- HfGa(100) (Pbcm, orthorhombic): RPBE (remark: on (100), C next to Hf, O to Ga and Hf) final-state energy E<sub>FS</sub> for CO<sub>2</sub> dissociation (adjacent fragments, RPBE) -1.54 eV